Computed values

formula & system & functional & remark & adsorption energy (negative if bound) [eV] \\
\hline
atomic S adsorbed on Si(100)-(2×1), with one H on each dimer atom & coverage 0.85 per nm² & rev-vdW-DF2//r2SCAN+rVV10 & not checked against measurements; a bond of the surface opens & -4.45 \\
RuO4 adsorbed on amorphous SiO2 with 2.1 OSiMe3 and 2.1 OH per nm² & coverage 0.69 per nm², intact & r2SCAN+rVV10 & not checked against measurements; distant slab atoms move, so it may depend on the cell's size; one small patch, and a learned potential made the glass; the surface is metastable, as it has a lower form; at best metastable, as a reacted form is lower in r2SCAN+rVV10 & -0.58 \\
NMe3 adsorbed on fluorinated monoclinic HfO2(-111), with 18.3 F per nm² & adsorbed without dissociation, 0.76/nm² & rev-vdW-DF2//r2SCAN+rVV10 & not checked against measurements; the surface is metastable, as it has a lower form; a bond of the surface opens & -0.88 \\
CO2(ads) on a-Al2O3, OH site density 7.2 /nm² & adsorbed without dissociation, 0.90/nm² & ωB97M-V//r2SCAN+rVV10 & not checked against measurements; one small patch, and a learned potential made the glass; the surface is metastable, as it has a lower form; at best metastable, as a reacted form is lower in r2SCAN+rVV10 & -0.55 \\